Simulation summary

| formula | space group | case | functional | theoretical energy band gap [eV] |
|---|---|---|---|---|
| InGa4AlAs6 | Pmm2 | - | HSEsol | 1.19 |
| AlNi5 | Cmmm | - | HSE06 | 0.00 |
| Ca3BeGe6 | Pm | - | HISS | 0.00 |
| AgNi2Sn4 | R-3m | - | MS1 | 0.00 |
| InAl4AsSb4 | Imm2 | - | HSE06 | 1.62 |
| Sn2BiSbTe5 | Cmc21 | - | HSE06 | 0.23 |
| C10H18 | P21/c | at 1.5 GPa | LDA | 5.91 |
| RhMn3Ag2 | Pm | - | HISS | 0.00 |